First-principles data

a free-standing (100) film of 6 cation layers cut from θ (C2/m) Al2O3, indexed on a 11.8 × 2.9 × 5.6 Å cell, 2×1 cell, with 1 × (3 O replaced by 2 N) on each face per 33 Å² cell by r2SCAN+rVV10 (remark: not checked against measurements) -> mean bond length of N bound to 3 cations (at the surface) 1.83 Å, mean Bader charge of N bound to 3 cations (at the surface) -2.33 e, mean bond length of O bound to 3 cations (at the surface) 1.84 Å, mean Bader charge of O bound to 3 cations (at the surface) -1.68 e
free-standing wurtzite (P6_3mc) AlN(0001) slab with 6 cation layers, 2×2 cell, with 1 × (F⁻ added on the positive face and H⁺ added on the negative face) per 33 Å² cell, faces named by its polarization as cut by r2SCAN+rVV10 (remark: not checked against measurements; the film left that phase as it relaxed, and what it became depends on the search) -> mean bond length of N bound to 3 cations (at the polarization's negative face) 1.80 Å, mean Bader charge of N bound to 3 cations (at the polarization's negative face) -2.37 e, mean bond length of N bound to 4 cations (at the polarization's negative face) 1.88 Å, mean Bader charge of N bound to 4 cations (at the polarization's negative face) -2.41 e, mean bond length of NH bound to 3 cations (at the polarization's negative face) 1.90 Å, mean Bader charge of NH bound to 3 cations (at the polarization's negative face) -1.63 e
isolated slab of 6 cation layers cleaved from bulk rutile GeO2 (P42/mnm) along the (101) plane, 2×1 cell, 1 × (3 O replaced by 2 N) on each face per 46 Å² cell by r2SCAN+rVV10 (remark: not checked against measurements) -> mean bond length of N bound to 3 cations (at the surface) 1.84 Å, mean Bader charge of N bound to 3 cations (at the surface) -1.53 e, mean bond length of O bound to 2 cations (at the surface) 1.79 Å, mean Bader charge of O bound to 2 cations (at the surface) -1.22 e, mean bond length of O bound to 3 cations (at the surface) 1.88 Å, mean Bader charge of O bound to 3 cations (at the surface) -1.31 e